First-principles data

Task: estimate the r2SCAN result for ErFeB4 (Pbam).
Answer: elastic stiffness C11 531 GPa, elastic stiffness C12 80.5 GPa, elastic stiffness C13 69.0 GPa, elastic stiffness C22 519 GPa, elastic stiffness C23 73.5 GPa and elastic stiffness C33 378 GPa

Q: What does r2SCAN give for Nb$_{2}$Ga (No. 140)?
A: The average volume per atom is 17.0 A^3/atom.

Task: estimate the r2SCAN result for SrGa$_{2}$Ge (No. 62).
Answer: hyperbolic spectral bandwidth Δ(ħω) 0.00 eV and average imaginary part of the interband relative permittivity (800–2500 nm) 34

Q: What does r2SCAN give for La$_{2}$Ni$_{3}$Si (No. 194)?
A: The unscreened plasma frequency is 2.16 eV, the root-mean-square Fermi velocity is 2.19 ×10⁵ m/s, the figure of merit ρ$_{0λ}$ is 26.7 ×10⁻¹⁶ Ω m², the ħω_p,min is 1.98 eV, the max. plasma freq. is 2.47 eV and the resistivity × MFP along the best axis is 21.0 ×10⁻¹⁶ Ω m².

Q: What does r2SCAN give for LiMoO$_{2}$(PO$_{4}$) (No. 14)?
A: The electron effective mass m$_{e}$* at 6° from a is 4.0 m_0, the effective electron mass in the b direction is 7.2 m_0 and the electron effective mass at 6° from the normal to the ab plane is 29 m_0.

Q: What does r²SCAN+U give for UOCl$_{2}$ (No. 55)?
A: The absolute local spin moment on U including SOC is 1.58 μ_B and the total spin mag. moment incl. SO coupling is 1.90 μB per formula unit.

Q: What does r2SCAN give for Mg$_{5}$Pd$_{2}$In$_{5}$ (No. 12)?
A: The C$_{abs}$/V of a small sphere in water (400–700 nm) is 12 μm²/μm³ and the C$_{abs}$/V of a small sphere in water (700–1350 nm) is 2.6 μm²/μm³.

Task: estimate the r²SCAN+rVV10 shifted to the HSE06 gap result for AuS$_{2}$O$_{6}$F$_{2}$ (No. 2).
Answer: calculated absorption threshold measured from the band-gap energy 0.07 eV, direct absorption edge (α = 10 μm⁻¹) 2.66 eV, direct optical absorption coefficient α at λ = 589 nm 0.00 per μm and ideal PCE at 0.5 μm absorber thickness (direct transitions only) 2.9 %

Task: estimate the r2SCAN result for ScZrGa (No. 69).
Answer: enthalpy of formation -0.46 eV/atom

Task: estimate the r²SCAN+U result for CaMgCrO$_{4}$F (No. 15).
Answer: E$_{hull}$ 51 meV atom⁻¹ and ρ 3.40 g/cm3

Q: What does r2SCAN give for Zr$_{4}$AuC$_{2}$P (No. 187)?
A: The Fermi-level DOS projected onto Zr 4d orbitals (per eV per Zr atom) is 0.52, the Fermi-level DOS projected onto Au 5d orbitals (per eV per Au atom) is 0.084, the Fermi-level DOS projected onto C 2p orbitals (per eV per C atom) is 0.093 and the Fermi-level DOS projected onto P 3p orbitals (per eV per P atom) is 0.082.

Q: What does r2SCAN give for PrMoO$_{4}$Cl (No. 14)?
A: The density of states effective mass for electrons is 4.8 m_0, the electron effective density of states (Nc) at room temperature is 2.6e+20 per cm³, the energy separation to the next conduction band is 0.00 eV, the hole effective mass is 1.9 m_0, the m$_{h}$* (DOS) is 2.4 m_0 and the effective valence band density of states (300 K) is 9.1e+19 per cm³.